Calculated properties

r2SCAN meta-GGA predicts that a Ga atom (bonded to 4 O at 1.80 to 1.85 Å) (the higher in coupling of 2 such) in a-InGaZnO4 (undefected host, quenched structure no. 5) (remark: such values missed their lab check; a learned potential made the glass) has a quadrupole coupling C_Q of ⁷¹Ga of 14.7 MHz and a field-gradient asymmetry η of 0.71.